First-principles data

Formula	System	Theory	∠(Br–In–O)_max [°]
gaseous InBr3(OMe2)	name: tribromo(dimethyl ether)indium	ωB97X-D3(BJ)	99